Task: estimate the B2GP-PLYP-D3(BJ)//ωB97X-D3(BJ) result for the gas-phase dissociative ionization e⁻ + IrCp(CO)(CNMe) → IrCp(CO)⁺ + CNMe + 2 e⁻ (CNMe: methyl isocyanide) (remark: not checked against measurements).
Answer: 0 K thermochemical threshold energy 10.19 eV

Q: What does CCSD(T)//ωB97X-D3(BJ) give for the gas-phase dissociative ionization e⁻ + Ir(C2H4)2 → Ir(C2H4) + C2H4⁺ + 2 e⁻ (remark: not checked against measurements)?
A: The 0 K thermochemical threshold energy is 12.65 eV.

Task: estimate the ωB97M-V//ωB97X-D3(BJ) result for the gas-phase dipolar dissociation e⁻ + LaS → La⁺ + S⁻ + e⁻ (remark: not checked against measurements; unsure, as CCSD(T) disagrees; an atom's spin-orbit lowering may be too small).
Answer: 0 K thermochemical threshold energy 8.98 eV

Q: What does B2GP-PLYP-D3(BJ)//ωB97X-D3(BJ) give for the gas-phase dissociative ionization e⁻ + AlMe2(NEtMe) → AlMe(NEtMe)⁺ + CH3 + 2 e⁻ (remark: not checked against measurements)?
A: The 0 K thermochemical threshold energy is 9.38 eV.

Q: What does CCSD(T)//ωB97X-D3(BJ) give for the gas-phase dissociative ionization e⁻ + Mg(OMe)2 → Mg(OMe)⁺ + OCH3 + 2 e⁻ (remark: not checked against measurements)?
A: The 0 K thermochemical threshold energy is 11.49 eV.

Q: What does CCSD(T)//ωB97X-D3(BJ) give for Cl-atom loss on electron ionization of gaseous CoCl₂ (products: CoCl⁺ + Cl + 2 e⁻) (remark: not checked against measurements)?
A: The 0 K thermochemical threshold energy is 12.97 eV.

Q: What does B2GP-PLYP-D3(BJ)//ωB97X-D3(BJ) give for Cl-atom loss on electron ionization of gaseous SiCl(OH) (products: Si(OH)⁺ + Cl + 2 e⁻) (remark: not checked against measurements)?
A: The 0 K thermochemical threshold energy is 11.16 eV.

Q: What does B2GP-PLYP-D3(BJ)//ωB97X-D3(BJ) give for the gas-phase dissociative electron attachment e⁻ + GeMe3(NEt2) → GeMe2(NEt2)⁻ + CH3 (remark: not checked against measurements)?
A: The 0 K thermochemical threshold energy is 1.96 eV.